Computed values

* ScInN₂ (C2/m), -1.5% equibiaxial strain in (001): DFT (PBEsol) calculated smallest direct gap 1.564 eV
* ε-GaSe: GW (G0W0@PBE) calculated smallest direct gap 1.665 eV [lab value: smallest direct gap = 2.03 eV (ε, single crystal, 300 K, from excitonic lineshape fit to absorption edge, E perpendicular to c, optical absorption)]